Calculated properties

- Y3CuAl3 in P-1, substitutional silicon on the aluminum site (SiAl) (next to 2 Al), substitution level 1/12: r²SCAN+SOC density of states within about 0.4 eV of the Fermi energy 0.705 states/eV per atom
- Ta2AlC MAX phase in P6_3/mmc, neutral hydrogen at an interstitial site (H_i), cell size N_atoms = 32: LDA density of states within about 0.4 eV of the Fermi energy 0.315 states/eV per atom
- Lu3Ru2Ge3 in Cmcm: HSE12s density of states within about 0.4 eV of the Fermi energy 0.311 states/eV per atom
- Ta6NbMo in Cmmm: HISS density of states within about 0.4 eV of the Fermi energy 0.924 states/eV per atom
- SrAg5 in F-43m: HSEsol density of states within about 0.4 eV of the Fermi energy 0.351 states/eV per atom
- HfTa2Cr8Al in P3m1: PBEsol density of states within about 0.4 eV of the Fermi energy 0.789 states/eV per atom
- D019 MoIr3, substitutional manganese on the molybdenum site (MnMo), substitution level 1/6: HSE06 density of states within about 0.4 eV of the Fermi energy 0.380 states/eV per atom, spin polarization P close to the Fermi level 5.55 %, net magnetic moment of the simulation cell (spin only) 4.677 μ_B, maximum site-projected spin moment 4.217 μ_B
- Ta4TiTl3 in Cmmm: r2SCAN density of states within about 0.4 eV of the Fermi energy 0.642 states/eV per atom